First-principles data

Calculations on Ge3S2Se [P-3m1] with LAK (remark: doubtful: the gap is so narrow that the bands may be crossed or inverted) yield a theoretical minimum direct band gap of 0.116 eV. With PBE, we obtain for LiNbSO [Pmm2] (-1.6% uniaxial strain along [100]) a length of lattice vector a of 3.161 Å, a unit-cell edge length b of 3.722 Å, a cell length c of 5.179 Å, a density ρ of 4.030 g/cm3, a mean nearest-neighbor separation of 2.076 Å and a shortest bond length from S to its first coordination sphere of 2.389 Å. Calculations on Al4CaSi4Sr [P2/m] ((001) in-plane biaxial strain of -3%, no out-of-plane cell relaxation) with PBE yield a ΔE vs. the undeformed cell of 22.31 meV per atom and a ⟨σ∥⟩ (tension positive) of -5.802 GPa. With LAK, we obtain for ordered Sn0.5Si0.5O2 [R-3m] (remark: doubtful) a harmonic mean of the directional hole effective masses of 3.930 m_0. With PBE, we obtain for Ga3Al5As8 [P3m1] (+1.2% biaxial strain in the (11-20) plane) a harmonic mean of the directional hole effective masses of 0.152 m_0, a ΔE vs. the undeformed cell of 2.916 meV per atom and a ⟨σ∥⟩ (tension positive) of 1.639 GPa. Calculations on Cd2SeS [P-4m2] with PBEsol yield a cell volume per atom of 26 Å³/atom. Calculations on ε-CoSi ((001) biaxial strain, ε = -4.5%) with LDA yield a lowest Γ-point phonon frequency excluding acoustic modes (imaginary reported as negative) of 201.2 cm^-1. With LDA, we obtain for N5Nb2Ti3 [R-3m] a theoretical band gap Eg of 0.0 eV.